{"formula": "Mg interstitial in a-TiO2", "case": "charge state q = +2, electron chemical potential at midgap, average over the cells' most stable sites", "xc": "r2SCAN+rVV10 on r2SCAN geometries", "remark": "not checked against measurements; a learned potential made the glass", "formation energy in the Mg-rich limit (bulk Mg reference) [eV]": -5.75, "solution energy (atomic Mg reference) [eV]": -7.56}
{"formula": "interstitial La impurity in carbon-doped silicon oxide (SiCOH) with 2 CH3 per 3 Si", "case": "charge state q = +2, electron chemical potential at midgap, average over the cells' most stable sites", "xc": "r2SCAN+rVV10 on r2SCAN geometries", "remark": "not checked against measurements; the glass is a bond-switching model", "formation energy in the La-rich limit (bulk La reference) [eV]": 0.18, "solution energy (atomic La reference) [eV]": -4.04}
{"formula": "Ru interstitial in a-Zn2SiO4", "case": "charge state q = +4, electron chemical potential at midgap, average over the cells' most stable sites", "xc": "PBEsol on r2SCAN geometries", "remark": "not checked against measurements; a learned potential made the glass", "formation energy in the Ru-rich limit (bulk Ru reference) [eV]": 3.22, "solution energy (atomic Ru reference) [eV]": -4.55}
{"formula": "an extra Ge atom in hydrogenated amorphous silicon carbonitride (SiCN:H) with 39% H", "case": "charge +1, Fermi level at mid-gap, mean over cells' lowest sites", "xc": "r2SCAN+rVV10 on r2SCAN geometries", "remark": "not checked against measurements; the glass is a bond-switching model", "formation energy in the Ge-rich limit (bulk Ge reference) [eV]": 2.46, "solution energy (atomic Ge reference) [eV]": -1.60}
{"formula": "Al interstitial in a-Nb2O5", "case": "charge state q = +3, electron chemical potential at midgap, average over the cells' most stable sites", "xc": "PBEsol on r2SCAN geometries", "remark": "not checked against measurements; a learned potential made the glass", "formation energy in the Al-rich limit (bulk Al reference) [eV]": -6.10, "solution energy (atomic Al reference) [eV]": -9.91}
{"formula": "an extra Na atom in amorphous SiO2 of ordinary density, built by bond switching", "case": "charge 0, mean over cells' lowest sites", "xc": "HSE06 on r2SCAN geometries", "remark": "not checked against measurements; the glass is a bond-switching model; charge or spin leaves the guest in some cells; an electronic state is unsure", "solution energy (atomic Na reference) [eV]": 0.04}
{"formula": "non-crystalline SiO2", "case": "one HF molecule, guest in the most stable position of one cell, its centre 2.63 Å from the nearest atom of the empty glass, nearest guest–host pair H–O at 1.73 Å", "xc": "rev-vdW-DF2 on r2SCAN+rVV10 geometries", "remark": "not checked against measurements; a learned potential made the glass", "energy of solution from the gas phase (negative if energetically favourable) [eV]": -0.39}
{"formula": "K interstitial in a-Nb2O5", "case": "charge state q = +1, electron chemical potential at midgap, average over the cells' most stable sites", "xc": "r2SCAN+rVV10 on r2SCAN geometries", "remark": "not checked against measurements; a learned potential made the glass", "formation energy in the K-rich limit (bulk K reference) [eV]": -4.03, "solution energy (atomic K reference) [eV]": -4.95}